Si2CGe (No. 115), -1% biaxial strain in the (001) plane
functional: PET-OMAD-S (machine-learned potential)
V/N: 15 Å^3/atom

Ga2AsBi (No. 160)
functional: PBE
V/N: 29 Å^3/atom